K2SrNb6Cl18 in R-3
functional: r²SCAN
vibrational Helmholtz free energy at 50 K: 34 meV per atom
vibrational Helmholtz free energy at 100 K: 30 meV per atom
vibrational Helmholtz free energy at 200 K: 11 meV per atom
vibrational Helmholtz free energy at 298 K: -18 meV per atom
vibrational Helmholtz free energy at 600 K: -150 meV per atom
vibrational Helmholtz free energy at 1000 K: -383 meV per atom

Y2Ge3 in No. 71
functional: r²SCAN
remark: has imaginary modes
most imaginary phonon frequency: -37 cm^-1
maximum phonon frequency: 235 cm^-1

CdMoO2(PO4) in No. 14
functional: r2SCAN+U
remark: without LO-TO splitting
highest optical phonon frequency at Γ: 1158 cm^-1

ordered Ba0.8Sr0.2Te in No. 166
functional: r2SCAN+rVV10
one-dimensional r.m.s. amplitude of vibration of barium atoms at 0 K: 0.041 Å
one-dimensional r.m.s. amplitude of vibration of strontium atoms at 0 K: 0.046 Å
one-dimensional r.m.s. amplitude of vibration of tellurium atoms at 0 K: 0.042 Å

PbGa2O4 in No. 40
functional: r²SCAN
mean phonon frequency ⟨ω⟩ for Pb atoms: 80 cm^-1
mean phonon frequency ⟨ω⟩ for Ga atoms: 251 cm^-1
mean phonon frequency ⟨ω⟩ for O atoms: 438 cm^-1

CsFe3(SeO3)2F6 in No. 164
functional: r2SCAN+U
atomic volume: 15.3 Å3/atom

LaIrAs in No. 109
functional: PBEsol with spin–orbit coupling
T_c (μ* = 0.10): 5.5 K
T_c (μ* = 0.16): 3.4 K

RhSnTe in No. 14, electrons
functional: r2SCAN with spin–orbit coupling
remark: The undoped crystal's own electrons and holes change the coefficient by 10 μV/K or more up to 10¹⁸ per cm³ at 300 K, up to 10¹⁹ at 600 K and up to 10²⁰ at 900 K, and the second set's often at heavier doping and lower temperature too. Those values, of which some even have their sign reversed, hang on the gap, and on giving electrons and holes the same relaxation time. r2SCAN usually makes a gap too narrow. HSE06 gives these bands a gap of 0.49 eV
(S²σ/τ)_max at T = 300 K subject to abs(S) ≥ 100 μV/K: 16 ×10¹⁰ W/(m K² s)

Ca3IrO6 in No. 148, at T = 600 K
functional: r²SCAN
lattice thermal conductivity κ_L of an individual 100 nm crystallite along the a axis: 2.9 W/m-K
intragranular κ_lat along the b axis (grain size 100 nm): 2.9 W/m-K
lattice contribution to the thermal conductivity along c within one grain of size 100 nm: 2.5 W/m-K

SrCu2SiS4 in No. 121
functional: r²SCAN
static k value: 10.1

Li2B4O7 in I41cd, holes
functional: r2SCAN with spin–orbit coupling
remark: The holes are so heavy that they may hop rather than move in bands, which the calculation assumes
S at carrier concentration 1e+18 cm⁻³ and T = 600 K: 797 μV K⁻¹
S at carrier concentration 1e+19 cm⁻³ and T = 600 K: 599 μV K⁻¹
S at carrier concentration 1e+20 cm⁻³ and T = 600 K: 400 μV K⁻¹
S at carrier concentration 1e+21 cm⁻³ and T = 600 K: 197 μV K⁻¹

BiI3 in No. 162
functional: r2SCAN+rVV10
maximum phonon frequency: 152 cm^-1
highest longitudinal-optic mode frequency at the Brillouin zone centre: 151 cm^-1
average phonon frequency: 73 cm^-1
Debye temperature from the mean phonon frequency: 139 K
width of the widest forbidden frequency range between phonon bands: 0 cm^-1
ZPE: 13.5 meV per atom

Ba3Fe2O6 in No. 139, at T = 600 K
functional: r2SCAN+U
frequency at 50% cumulative lattice thermal conductivity for 100 nm grains: 66 cm^-1
frequency at 90% cumulative lattice thermal conductivity for 100 nm grains: 323 cm^-1

ThPd2Ge2 in I4/mmm
functional: PBEsol with spin–orbit coupling
total e–ph coupling constant: 0.49
share of the total EPC constant due to the three lowest-frequency phonon branches: 45 %
critical temperature for superconductivity: 0.67 K
T_c (anisotropic): 0.85 K
McMillan superconducting critical temperature: 0.77 K
Tc (Allen-Dynes): 0.78 K

Nd2Pt2O7 in Fd-3m, electrons
functional: HSE
peak τ-scaled power factor σS²/τ at 300 K: 7.9 ×10¹⁰ W/(m K² s)
peak τ-scaled power factor σS²/τ at 600 K: 20 ×10¹⁰ W/(m K² s)
peak τ-scaled power factor σS²/τ at 900 K: 32 ×10¹⁰ W/(m K² s)

Ba2InTiS5 in No. 36, at T = 600 K
functional: r2SCAN+rVV10
frequency at 50% cumulative lattice thermal conductivity for 100 nm grains: 42 cm^-1
frequency at 90% cumulative lattice thermal conductivity for 100 nm grains: 151 cm^-1